HSE06 gives a Si dangling bond (backed by two Si and one Ge, a centre of the Pb family) near the interface of SiO2/Si0.75Ge0.25(001) interface with the Si0.75Ge0.25 strained to Si (at a depth of 0.9 Å in the Si0.75Ge0.25 from interface 1) (remark: one site in one model) a net spin moment (charge state 0) of 1 μB, a length of the Si atom's shortest bond, to Si (charge state 0) of 2.298 Å, an intrinsic atomic orbital (IAO) charge of the Si atom (charge state 0) of -0.05 e and a largest Hirshfeld spin of one atom, on Si (charge state 0) of 0.57 μB.
HSE06 predicts that S_i (intralayer) in free-standing monolayer 1T-ZrS2 (remark: the same atoms are lower as another defect; such sites, shapes and spins missed their lab check) has a net spin moment (charge 0) of 0.0 μB.
HSE06 gives oxygen vacancy near the HfO2/Si(001) interface (Si(001)/a-HfO2, lower interface (#2), 6.6 Å into the HfO2, bonded to 3 Hf) (remark: one site in one model) a net spin moment (charge state +1) of 1 μB, a shortest distance across the vacancy, Hf-Hf (charge state +1) of 3.25 Å and a largest Hirshfeld spin of one atom, on Hf (charge state +1) of 0.46 μB.
HSE06 predicts that isolated cobalt adatom on an unsupported 2H-WS2 monolayer (remark: the spin is unsure; such sites, shapes and spins missed their lab check) has a net spin moment (charge 0) of 3 μB.
HSE06 gives O vacancy with added S near the amorphous Al2O3/amorphous InGaZnO4 interface (within non-crystalline Al2O3, 2.0 Å from interface no. 1) (remark: one site in one model) a net spin moment (charge state 0) of 0.00 μB, a length of the S atom's shortest bond, to Al (charge state 0) of 2.193 Å and an intrinsic atomic orbital (IAO) charge of the S atom (charge state 0) of -0.38 e.
HSE06 gives a near-interface O vacancy in SiO2/Si3N4 (distance to interface 2 = 0.2 Å, in a-SiO2, Si coordination number 2) (remark: one site in one model; the defect moves or rebonds away from this site) a net spin moment (charge state +2) of 0.00 μB and a shortest distance across the vacancy, Si-Si (charge state +2) of 3.51 Å.
HSE06 predicts that a V_O + NH complex near the a-HfO2/a-In2O3 interface (within non-crystalline HfO2, 0.0 Å from interface no. 1) (remark: one site in one model) has a net spin moment (charge state 0) of 0.00 μB.
HSE06 predicts that magnesium substituting for indium together with added hydrogen near the amorphous Al2O3/amorphous In3GaZn2O8 interface (within non-crystalline In3GaZn2O8, 2.4 Å from interface no. 1) (remark: one site in one model) has a net spin moment (charge state +2) of 0.00 μB.
HSE06 gives Ru-for-Mo substitution in a freestanding 2H-phase MoTe2 monolayer (remark: such sites, shapes and spins missed their lab check) a net spin moment (charge 0) of 0.0 μB, a distance from the Ru atom to its nearest neighbour, Te (charge 0) of 2.57 Å, a Bader charge of the Ru atom (charge 0) of -0.18 e, a distance from the Ru atom to its nearest neighbour, Te (charge -1) of 2.58 Å and a Bader charge of the Ru atom (charge -1) of -0.16 e.
HSE06 predicts that H_i near the a-HfO2/a-SiO2 interface (on the a-HfO2 side, 5.5 Å from interface 2, bonds: 1 O at charge +2, 3 Hf at charge -1) (remark: one site in one model; the H stays a proton, with its electrons on the stack's own atoms) has a net spin moment (charge state 0) of 1 μB, a length of the H atom's shortest bond, to O (charge state 0) of 0.967 Å, an intrinsic atomic orbital (IAO) charge of the H atom (charge state 0) of 0.39 e and a largest Hirshfeld spin of one atom, on Hf (charge state 0) of 0.35 μB.
HSE06 gives an In vacancy–H complex near the amorphous Al2O3/bixbyite In2O3(001) interface (3.7 Å from interface 1, on the bixbyite In2O3 side) (remark: one site in one model) a net spin moment (charge state -1) of 1 μB, a length of the H atom's shortest bond, to O (charge state -1) of 0.971 Å, an intrinsic atomic orbital (IAO) charge of the H atom (charge state -1) of 0.41 e and a largest Hirshfeld spin of one atom, on O (charge state -1) of 0.88 μB.
HSE06 predicts that free-standing Janus WSSe ML (2H) containing P at one Se site (remark: such sites, shapes and spins missed their lab check) has a net spin moment (charge -1) of 0.0 μB, a distance from the P atom to its nearest neighbour, W (charge -1) of 2.44 Å and a Bader charge of the P atom (charge -1) of -0.62 e.